Calculated properties

Formula	Case	Theory	Remark	Result
decomposition of adsorbed SiI2N(C(CH3)(NCH3))(CH3) to adsorbed SiIN(C(CH3)(NCH3))(CH3) and adsorbed I over Ni-terminated δ-Ni2Si(100) (indexed with b < a < c)	-	harmonic transition-state theory on RPBE//rev-vdW-DF2	an adsorbate has partly split	log10 of the site-normalized backward rate constant in s⁻¹ at unit coverages, 300 °C 2.3
dissociation of adsorbed SiCl3N(CH3)2 into SiCl2N(CH3)2* and Cl* on Si-terminated C54 TiSi2(111)	-	harmonic transition-state theory on RPBE//rev-vdW-DF2	-	log10 of the site-normalized backward rate constant in s⁻¹ at unit coverages, 300 °C 0.4; log10 of the reactive sticking probability at 300 °C -17.3
step Al(acac)Cl2_ad → Al(acac)Cl_ad + Cl_ad on the Al/Co-terminated CoAl(110) slab	acac: acetylacetonate	harmonic transition-state theory on rev-vdW-DF2	this method missed its lab check on barriers; the program warned about an electronic state; the saddle has no imaginary mode on a rigid slab	log10 of the site-normalized backward rate constant in s⁻¹ at unit coverages, 300 °C 8.2
CCO* → C2* + O* on Mo(110) precovered with 10.7 O/nm²	1.12 nm² surface supercell	harmonic transition-state theory on rev-vdW-DF2	this method missed its lab check on clean surfaces' barriers; the layer rearranges into a higher form than its reference, and a lower one may exist; the layer has a lower arrangement that the search missed; the barrier may be too high, as the path starts above the reactants' lowest state	log10 of the site-normalized backward rate constant in s⁻¹ at unit coverages, 300 °C -5.6